Computed values

Q: What does r2SCAN meta-GGA give for F diffusion along the Σ13 (431)[-111] symmetric tilt grain boundary in bcc Mo (remark: this method missed its lab check)?
A: The energy difference between substitutional F and the most stable state of F there is 0.46 eV and the E(F_i) − E(most stable F state there) is 0.00 eV.

Task: estimate the RPBE result for F diffusion along the coincidence interface of Rh(111) with N-terminated wurtzite AlN(000-1) (matched at 4:3 surface cells, rotated by 30°, AlN strained by -0.1% and -0.1%) (remark: the same calculation in r2SCAN missed its lab check; an idealized interface).
Answer: energy difference between substitutional F and the most stable state of F there 0.40 eV and energy of the F–vacancy complex on Rh sites above the most stable F configuration there 0.00 eV